B3LYP-D4/C-PCM run on the aqueous cleavage of the Si-O bond of Si(OH)3-OCH3 (a cluster model of deposited SiO2) by H3PO4, 3 further explicit waters, etchant at 1 mol/L, associative path (remark: this method missed its lab check) finished: free energy rise between the two structures that determine the ωB97M-V barrier (25 °C) = 63.8 kJ mol⁻¹
r2SCAN run on interstitial oxygen near the interface between amorphous HfO2 and the underlying amorphous In3GaZn2O8, 5.1 Å into the amorphous HfO2 from interface 1, bonded to 2 Hf + 1 O at charge 0, bonded to 3 Hf at charge -2 (remark: one site in one model; includes a wider rearrangement of the stack; the same calculation in HSE06 missed its lab check) finished: U_eff (q = -1) = 0.07 eV
rev-vdW-DF2//r2SCAN+rVV10 run on initially bare Ir(100), after adsorbing 0.9 O per nm², removal of one surface atom as Ir(g), 1.18 nm² cell (remark: not checked against measurements; an upper bound) finished: energy required for removal at the least strongly held site found, any ligands being taken from the surface = 8.79 eV
r2SCAN+rVV10 run on amorphous Si3N4 surface terminated with 4.3 NH2 and 4.3 NH groups per nm², band of the antisymmetric Si-C stretch of CH3 bonded to Si (mixed with the antisymmetric Si-N stretch of N bonded to three Si; the higher in wavenumber of 2 such; one mode per cell) at the reacting site after the step N-H* + SiMe3(NMe2) → N-SiMe3* + HNMe2, 1.2 nm² cell (remark: one small patch, and a learned potential made the glass; the product may have lower forms; less sure, as it couples to atoms that were held) finished: contribution of the assigned motion to the band = 40 %
rev-vdW-DF2 run on the reaction SiCl4* → SiCl3* + Cl* on Ni/Si-terminated NiSi(111) precovered with 0.6 iPr-dad per nm², 1.54 nm² cell, iPr-dad: 1,4-diisopropyl-1,4-diazabutadiene (remark: this method missed its lab check on clean surfaces' barriers; the saddle is mainly another motion than the bond's breaking) finished: activation energy (Ea) relative to the adsorbed reactant state = 0.38 eV, ETS − E(gas-phase reactant) = -0.12 eV
PBEsol ΔSCF on r2SCAN+rVV10 geometries run on AlN(0001), with OH on three in four of the top Al atoms and H2O on the rest, N atom (in C2H8N, which has no bond to the surface; bonded to 2 H and 2 C; donating 2 H bonds to O) of reacted HNMe2 (turned into C2H8N (with H from the slab, with no bond to the surface)), coverage 1.00 per nm² (remark: its lab check passed, but had no case like this; the slab has an unscreened polarization field; the surface is metastable, as it has a lower form; the slab's own field lowers the top's lines by roughly 0.55 eV against the substrate's; other products may be lower) finished: binding energy Eb of the nitrogen 1s level with respect to the vacuum level of the surface without adsorbates (calibrated to one measured line) = 406.32 eV, N 1s core-level shift with respect to the substrate line = 4.42 eV
HISS + one-dimensional multiphonon theory with HSE06 coupling run on rutile titania [P42/mnm], Ni-on-Ti substitution, net spin 1 μB at charge +1 and 0 μB at charge 0 (remark: one charge is never the lowest (negative U); the spin is unsure; the same atoms are lower as another defect; a lower electronic state was found; depends on the cell's size; the host also self-traps holes; from an extrapolated curve; such values missed their lab check badly, and real capture can be far faster) finished: direct multiphonon hole capture cross-section at room temperature, charge state 0 = 1.5e-14 cm²
r2SCAN with HSE06 band edges run on yttrium aluminum garnet (Y3Al5O12), Rh-on-Al substitution, on the 16a site with 6 O neighbours at a mean 1.92 Å, in the growth that favours it most, with chemical potentials relative to the elements of -0.43 eV for Rh and -6.49 eV for Al (remark: an unsure finite-size correction; not checked against measurements) finished: formation energy at the VBM for charge state +3 = -3.03 eV